formula; symmetry; theory; remark; highest zone-center phonon [cm⁻¹]
PbSi3CGe3; R3m, #160; PET-OMat-S (machine-learned potential); without LO-TO splitting; 707
Rb2SeCl6; Fm-3m, #225; r2SCAN; without LO-TO splitting; 285
RbKPtF6; P312, #149; SevenNet-0 (machine-learned potential); without LO-TO splitting; 561
AlSe; R-3m; r²SCAN+D3(BJ); without LO-TO splitting; 466